Computed values

Calculations on interstitial F in amorphous In-Zn oxide (In:Zn = 1:1) (at a site where it rests at charge -1 as a fluoride ion, with F bonded to In at 2.10 Å, Zn at 2.44 Å, In at 2.45 Å, Fermi level at the conduction band minimum, against ½F2) with DFT (r2SCAN) (remark: a learned potential made the glass; not checked against measurements; one site in one model) yield a formation energy (charge -1) of -3.16 eV.

Calculations on Al(CH3)2(ads) on Al3Ti(110) with Al termination with RPBE//rev-vdW-DF2 (remark: the same calculation in rev-vdW-DF2 missed its lab check; some starts fell apart, so it may be short-lived) yield a formation energy (against Al(s), CH4(g) and H2(g)) of 1.04 eV.